Simulation summary

orthorhombic HgTl2SiTe4 (space group C222)
functional: r2SCAN+rVV10
modulus of elasticity in shear: 13 GPa
tensile modulus: 34 GPa

hexagonal Sn2Ni3Gd (space group P6/mmm)
functional: DFT (r2SCAN)
modulus of elasticity in shear: 42 GPa
tensile modulus: 112 GPa

KPt2P (space group P4/nmm)
functional: DFT (r2SCAN)
modulus of elasticity in shear: 30 GPa
tensile modulus: 75 GPa

tetragonal Th2N2Te (space group I4/mmm)
functional: r2SCAN+rVV10
modulus of elasticity in shear: 45 GPa
tensile modulus: 115 GPa

orthorhombic MnFeF5·2H2O (space group Imma)
functional: r2SCAN+U
modulus of elasticity in shear: 29 GPa
tensile modulus: 74 GPa

ThScSi (space group P4/nmm)
functional: DFT (r2SCAN)
modulus of elasticity in shear: 41.5 GPa
tensile modulus: 107 GPa

tetragonal Hf3Te2 (space group I4/mmm)
functional: DFT (PBE)
modulus of elasticity in shear: 22 GPa
tensile modulus: 54 GPa

hexagonal NiTlCl3 (space group P63/mmc)
functional: r2SCAN+rVV10
modulus of elasticity in shear: 21.6 GPa
tensile modulus: 55 GPa

A-site-ordered perovskite Mn4Cu3CaO12
functional: DFT (r2SCAN)
modulus of elasticity in shear: 136 GPa
tensile modulus: 340 GPa

monoclinic Sn4Pd3Co (space group Pm)
functional: DFT (r2SCAN)
modulus of elasticity in shear: 42 GPa
tensile modulus: 110 GPa

LiYAu2As2 (space group P-3m1), no spin
functional: DFT (r2SCAN)
modulus of elasticity in shear: 19 GPa
tensile modulus: 50 GPa

spinel Al2HgSe4
functional: r2SCAN+rVV10
modulus of elasticity in shear: 27 GPa
tensile modulus: 72 GPa

tetragonal ZrPSe (space group P4/nmm)
functional: DFT (r2SCAN)
modulus of elasticity in shear: 28 GPa
tensile modulus: 68 GPa

tetragonal ZnSr2O2Br2 (space group I4/mmm)
functional: r2SCAN+rVV10
modulus of elasticity in shear: 32 GPa
tensile modulus: 80 GPa

trigonal Zn2SrAs2 (space group P-3m1)
functional: DFT (r2SCAN)
modulus of elasticity in shear: 38 GPa
tensile modulus: 95 GPa

tetragonal Mo2VSi6 (space group I4/mmm), treated as non-magnetic
functional: DFT (r2SCAN)
modulus of elasticity in shear: 181 GPa
tensile modulus: 420 GPa

tetragonal ordered Mg0.75Zn0.25Ag (space group I4/mmm)
functional: DFT (r2SCAN)
modulus of elasticity in shear: 28 GPa
tensile modulus: 76 GPa

V4RhPtB4 (space group Pmmm)
functional: DFT (r2SCAN)
modulus of elasticity in shear: 117 GPa
tensile modulus: 307 GPa

trigonal Pb2Li7 (space group P-3m1)
functional: DFT (r2SCAN)
modulus of elasticity in shear: 20.5 GPa
tensile modulus: 49 GPa

tetragonal Be2Ni (space group I4/mmm)
functional: DFT (r2SCAN)
modulus of elasticity in shear: 126 GPa
tensile modulus: 302 GPa

monoclinic UCs2O2Cl4 (space group C2/m)
functional: DFT (r2SCAN)
modulus of elasticity in shear: 6 GPa
tensile modulus: 16 GPa

CrCoB (space group Pnma)
functional: DFT (r2SCAN)
modulus of elasticity in shear: 155 GPa
tensile modulus: 377 GPa

tetragonal BiSrK (space group P4/nmm)
functional: r2SCAN+rVV10
modulus of elasticity in shear: 6.7 GPa
tensile modulus: 17.5 GPa

tetragonal SnEu2PbTe4 (space group P4/mmm)
functional: DFT (r2SCAN)
modulus of elasticity in shear: 22.6 GPa
tensile modulus: 57 GPa

hexagonal ZnIrLa (space group P-62m)
functional: DFT (r2SCAN)
modulus of elasticity in shear: 31 GPa
tensile modulus: 84 GPa

fluorite-type NbH2
functional: DFT (r2SCAN)
modulus of elasticity in shear: 82 GPa
tensile modulus: 216 GPa

Re2NiOs (space group Ama2)
functional: DFT (r2SCAN)
modulus of elasticity in shear: 183 GPa
tensile modulus: 471 GPa

tetragonal WTa2C2 (space group I4/mmm)
functional: DFT (r2SCAN)
modulus of elasticity in shear: 165.4 GPa
tensile modulus: 421 GPa

hexagonal SnTi5S4 (space group P-6m2), treated as non-magnetic
functional: DFT (PBE)
modulus of elasticity in shear: 81 GPa
tensile modulus: 201 GPa

Hf3As (space group C2/c)
functional: DFT (r2SCAN)
modulus of elasticity in shear: 75 GPa
tensile modulus: 191 GPa

tetragonal Cu2AsO4 (space group I-42m)
functional: DFT (r2SCAN)
modulus of elasticity in shear: 28 GPa
tensile modulus: 74 GPa

tetragonal BeB2C2 (space group I-42d)
functional: DFT (PBE)
modulus of elasticity in shear: 286 GPa
tensile modulus: 641 GPa